First-principles data

Task: estimate the r2SCAN meta-GGA result for monoclinic Zr₂VTiSi₄ (space group Pm, monoclinic).
Answer: average of the 7 shortest interatomic distances from the V site 2.636 Å